Calculated properties

According to DD-RSH-CAM, an iron interstitial (Fe_i) in monoclinic hafnium oxide (remark: a lower state may be missing; a further charge may be stable; this method missed its lab check) has a lowest value of q among the stable charge states of -2 e.